DFT results

Crystal & Symmetry & System & Method & Remark & Result \\
\hline
bixbyite yttrium(III) oxide & - & nitrogen–fluorine complex (NO–FO), charge 0, atom: Y with 1 N at 2.20 Å, 4 O at 2.20 to 2.38 Å and 1 F at 2.52 Å, 2.2 Å from the defect & PBEsol ΔSCF on r2SCAN geometries & such values missed their lab check, which had only other elements & Y 3d core-level shift relative to the same site in the perfect crystal -0.35 eV; Y 3d binding energy minus its site-averaged value in the defect-free lattice -0.38 eV \\
alpha-Al2O3 & R-3c & Mg on Al's site next to Y on Al's site, charge -1, atom: Y with 6 O at 2.04 to 2.31 Å, part of the defect & HSE06 ΔSCF on r2SCAN geometries & such values missed their lab check, which had only other elements & Y 3d BE shift referenced to the yttrium-on-aluminum defect with charge 0 -0.53 eV \\
calcium fluoride (CaF2) & #225 & hydrogen–yttrium complex (H_i–Y_Ca), charge 0, atom: Y with 1 H at 2.21 Å and 8 F at 2.28 to 2.40 Å, part of the defect & r2SCAN ΔSCF & such values missed their lab check, which had only other elements & Y 3d BE shift referenced to the yttrium-on-calcium defect with charge +1 -1.27 eV; initial-state contribution to the Y 3d core-level shift relative to substitutional Y on the Ca site in charge state +1 -0.81 eV; final-state contribution to the Y 3d core-level shift relative to Y on the Ca site in charge state +1 -0.46 eV \\
ordered Hf0.5Zr0.5O2 & #7 & yttrium–yttrium complex (YZr–YZr), polar orthorhombic phase, Hf and Zr in alternate (001) planes, charge 0, atom: Y with 8 O at 2.16 to 3.05 Å, part of the defect & PBEsol ΔSCF on r2SCAN geometries & such values missed their lab check, which had only other elements & Y 3d BE shift referenced to the yttrium-on-hafnium defect with charge -1 0.13 eV \\
hexagonal lanthanum(III) oxide & - & zirconium–yttrium complex (ZrLa–YLa), charge +1, on the O site with 4 La at 2.37 to 2.45 Å, atom: Y with 7 O at 2.27 to 2.67 Å, part of the defect & HSE06 ΔSCF on r2SCAN geometries & such values missed their lab check, which had only other elements & Y 3d BE shift referenced to the yttrium-on-lanthanum defect with charge 0 -0.09 eV \\
monoclinic hafnium dioxide & #14 & yttrium–tin complex (YHf–SnHf), charge -1, atom: Y with 7 O at 2.17 to 2.37 Å, part of the defect & r2SCAN ΔSCF & such values missed their lab check, which had only other elements & Y 3d BE shift referenced to the yttrium-on-hafnium defect with charge -1 0.10 eV; initial-state contribution to the Y 3d core-level shift relative to substitutional Y on the Hf site in charge state -1 0.10 eV; final-state contribution to the Y 3d core-level shift relative to Y on the Hf site in charge state -1 0.00 eV \\